Within r²SCAN, orthorhombic CaCr2B6 [Immm, #71] is found to have a density of states within about 0.4 eV of the Fermi energy of 0.415 states/eV per atom.
monoclinic TaNbV10 [C2/m, #12] was studied in WC, where its density of states within about 0.4 eV of the Fermi energy equals 1.569 states/eV per atom.